First-principles data

At the r²SCAN + one-dimensional multiphonon theory with HSE06 coupling level, a molybdenum interstitial in 4H-SiC (net magnetization 2 μB (q = +2), 1 μB (q = +1)) (remark: the spin is unsure; from an extrapolated curve; such values missed their lab check badly, and real capture can be far faster) shows a σp (direct multiphonon, 300 K, q = +1) of 7.8e-19 cm².

According to scalar-relativistic PBE0, an isolated pair of neutral Ru and Hg atoms (lowest electronic state found, head-on collision, by centre-of-mass energy) (remark: not checked against measurements) has a r_min(E = 1 eV) of 2.243 Å, a r_min(E = 3 eV) of 2.047 Å, a r_min(E = 10 eV) of 1.792 Å, a r_min(E = 30 eV) of 1.531 Å, a r_min(E = 100 eV) of 1.235 Å and a r_min(E = 300 eV) of 0.983 Å.

At the PBE0-D3(BJ)//ωB97X-D3(BJ) level, the reaction SnF(g) → Sn(g) + F(g) (remark: not checked against measurements; an atom's spin-orbit lowering may be too small) shows a bond strength (BDE, 0 K) of 4.82 eV.

According to PBE0-D3(BJ), the gas-phase reaction MnCp(CO)2(py) → MnCp(CO)2 + pyridine (py: pyridine) has a reactant Mn-N distance to the leaving group of 2.018 Å, a total Wiberg-Mayer bond index to the leaving ligand of 0.40, a relaxed force constant of the cleaved bond, before cleavage of 151 N/m, a q_Bader(leaving ligand) in the reactant of 0.07 e and an electronic dissociation energy to unrelaxed fragments of 168 kJ/mol.

According to harmonic transition-state theory on r²SCAN+rVV10//rev-vdW-DF2, the reaction RuO(Cp)* → Ru(Cp)* + O* on Ru(0001) (remark: the same calculation in rev-vdW-DF2 missed its lab check on barriers) has a log10 k_fwd (s⁻¹) at 200 °C of 11.0, a log10 k_fwd (s⁻¹) at 300 °C of 11.3, a log10 k_fwd (s⁻¹) at 400 °C of 11.5 and a log10 of the site-normalized backward rate constant in s⁻¹ at unit coverages, 300 °C of 4.7.

At the RPBE//rev-vdW-DF2 level, a layer of Ta(ads) on N-terminated ε-TaN(10-11) (periodic surface cell of 1.12 square nanometres) (remark: not checked against measurements; lies above a mixture of thinner and denser layers in rev-vdW-DF2) shows an integral formation energy per adsorbate at 3.6 nm⁻², Ta(s) reference of 0.99 eV, an integral formation energy per adsorbate at 5.4 nm⁻², Ta(s) reference of 0.90 eV, an integral formation energy per adsorbate at 7.1 nm⁻², Ta(s) reference of 0.83 eV, an integral formation energy per adsorbate at 8.9 nm⁻², Ta(s) reference of 0.74 eV, an integral formation energy per adsorbate at 10.7 nm⁻², Ta(s) reference of 0.64 eV and an integral formation energy per adsorbate at 12.5 nm⁻², Ta(s) reference of 0.59 eV.

At the DFT-HSE06 level, interstitial F in non-crystalline In-Zn oxide of metal ratio In:Zn = 5:1 (site of a threefold-coordinated fluoride anion at charge -1, F–In distances of 2.18, 2.21 and 2.23 Å, Fermi energy at the conduction band edge, with respect to ½F2) (remark: a learned potential made the glass; not checked against measurements; one site in one model) shows an E_form, charge state -1 of -2.92 eV.

According to rev-vdW-DF2, an ordered monolayer of the thiol C12H10S (R-SH → RS* + ½ H2, R = biphenyl-4-yl) on clean Ag(111) single-crystal surface (remark: not checked against measurements; without the metal adatoms that real thiolates bind; a small difference, which magnifies errors) has a ΔE_rxn per additional molecule for a coverage change from 3.47 to 3.97 nm⁻² (exothermic if negative) of -1.1 eV and a ΔE_rxn per additional molecule for a coverage change from 3.97 to 4.63 nm⁻² (exothermic if negative) of -1.1 eV.

At the r²SCAN-D4/SMD//B3LYP-D4 level, the combined attack of HF and H3O⁺ on a GeF3-OGe(OH)3 cluster representing GeO2 with Ge–O bond rupture in aqueous medium (reactants plus 3 explicit H2O, preformed etchant complex conc. 1 M, associative mechanism) (remark: this method missed its lab check; the change with temperature is unreliable) shows a base-10 logarithm of the per-bond Eyring rate in s⁻¹ at 80 °C and a pre-associated etchant concentration of 1 mol L⁻¹ of 6.9.

According to DFT-r2SCAN, a substitutional phosphorus dopant next to a substitutional silicon dopant in diamond-cubic Ge (Fd-3m) (at the measured lattice, charge +1, atom: P with 1 Si at 2.35 Å and 3 Ge at 2.43 Å, part of the defect) has a net Bader charge on P in the ground state of -0.81 e.

At the DFT-HSE06 level, an O vacancy in amorphous In-Ga-Zn oxide (In:Ga:Zn = 2:1:3) (162-atom sample no. 5, Fermi level at the conduction band minimum, against ½O2) (remark: a learned potential made the glass; not checked against measurements) shows a formation energy of the most favorable site in the +2 charge state of 1.75 eV and a formation energy of the most favorable site in the 0 charge state of 2.33 eV.

At the LAK ΔSCF on r²SCAN geometries level, a Ga atom (neighbours O at 1.82, 1.82, 1.85 and 1.90 Å; nearest metal Zn at 2.70 Å; 3.07 Å from the defect) at interstitial H (charge +1; as a hydroxyl; nearest metals Zn at 2.4 Å, Zn at 2.5 Å, Zn at 2.7 Å, Ga at 3.1 Å and Ga at 3.1 Å) in amorphous In-Ga-Zn oxide (In:Ga:Zn = 1:2:1) (remark: not checked against measurements; a learned potential made the glass; without the cell's charged background, about 0.2 eV higher per unit of positive charge) shows a gallium 2p core-level binding energy minus its mean value in the film without defects of -0.12 eV.

At the transition-state theory on ωB97M(2)//PBE0-D3(BJ) level, the gas-phase reaction RuF3 + NH3 → RuF2(NH2) + HF (remark: not checked against measurements; the saddle lies below the separated products; a ground state's spin is unsure; the reactants first form a complex; the products need a change of spin; the barrier from the reactants' complex may be much higher) shows a log10 of the pseudo-first-order rate constant in s⁻¹ at 100 Pa of co-reactant and 200 °C of 6.8, a log10 of the pseudo-first-order rate constant in s⁻¹ at 100 Pa of co-reactant and 300 °C of 6.0 and a log10 of the pseudo-first-order rate constant in s⁻¹ at 100 Pa of co-reactant and 400 °C of 5.5.

At the rev-vdW-DF2 level, the bond scission of adsorbed SiCl2 that gives SiCl* and Cl* on rhodium (211) (remark: not checked against measurements) shows a ΔE of reaction with adsorbates at infinite separation of -1.20 eV.

At the CCSD(T) with measured sublimation enthalpies level, conversion of one Mo(CO)6(g) with 3 H2O2(g) to Mo(s), releasing 3 CO2(g), 3 CO(g) and 3 H2O(g) shows a 298 K reaction enthalpy of -9.42 eV.

According to LAK on r²SCAN geometries, a Ga atom (bonded to 4 O; 3.02 Å from the defect) at interstitial H (charge -1; as a hydroxyl; nearest metals Zn at 2.4 Å, Zn at 2.6 Å, In at 2.8 Å, In at 2.8 Å and In at 2.9 Å) in glassy InGaZnO4 (remark: such values missed their lab check; a learned potential made the glass; it may ionize in a larger cell; metals trap two of the electrons, and in HSE06 such forms are almost never as stable as charge +1) has a ⁷¹Ga quadrupole coupling C_Q (eQV_zz/h) of 18.1 MHz.